compound & space group & system & method & result \\
\hline
SnZnSSe & P3m1 & +3% biaxial strain parallel to (0001) & rev-vdW-DF2 & V/N 26.9 Å3/atom \\
ZrCoAs (zirconium cobalt arsenide) & P4/nmm & - & PET-OMat-S (machine-learned potential) & E$_{form}$ -0.28 eV per atom \\